SiGe in Cm; LDA; calculated direct gap Eg,dir 1.020 eV